LaLuO<sub>6</sub>Y<sub>2</sub> (Pm) was studied in HSE06+BSE, where its BSE refractive index at 589 nm equals 2.150. Within HSE06+BSE, ordered Mg<sub>0.5</sub>Zn<sub>0.5</sub>O (I4<sub>1</sub>/amd) (under 5 GPa) is found to have a BSE refractive index at 589 nm of 1.958.